Simulation summary

crystal & space group & theory & calculated E$_{g}$ (nonpolar reference) [eV] \\
\hline
Mg$_{2}$Si$_{5}$N$_{8}$ & Cc & r²SCAN & 2.82 \\